compound; symmetry; system; method; result
IrRu4Ag; P3m1; on the lattice of IrCo4Ag; DFT-PBEsol; "single-crystal elastic constant C33 917.0 GPa; single-crystal elastic constant C44 155.0 GPa; Poisson's ratio νH in the Hill approximation 0.320; speed of sound (longitudinal, polycrystalline) 7.210 km/s; polycrystalline transverse sound velocity 3.709 km/s; elastic Debye temperature θD 535.8 K"
hexagonal ordered Si0.5Sn0.5; P63mc; -; DFT (r2SCAN); "single-crystal elastic constant C33 136.8 GPa; single-crystal elastic constant C44 36.17 GPa; Poisson's ratio νH in the Hill approximation 0.229; Vickers hardness (empirical model) 6.349 GPa; speed of sound (longitudinal, polycrystalline) 5.167 km/s; polycrystalline transverse sound velocity 3.064 km/s"